DFT results

r2SCAN+rVV10 predicts that a Cl atom (bonded to Si of the surface) of reacted ClF3 (split into Cl (on Si) and 3 × F (on Si)) on Si(100)-(2×1):H,NH2 with one of each on every dimer and all NH2 along the same edge of the row (adsorbate coverage of 0.85 per nm²) (remark: other products may be lower) has a bond length Cl-Si (to the surface) of 2.06 Å and a height above the adsorbate-free surface's top heavy atom of 0.9 Å.
r2SCAN+rVV10 predicts that a Cl atom (bonded to Si, and to Ru of the surface; one of 3 alike) of intact adsorbed SiHCl3 on adsorbate-free Ru(0001) (adsorbate coverage of 0.99 per nm²) (remark: at best metastable, as a reacted form is lower) has a bond length Cl-Si of 2.04 Å, a bond length Cl-Ru (to the surface) of 2.68 Å and a height above the adsorbate-free surface's top heavy atom of 2.7 Å.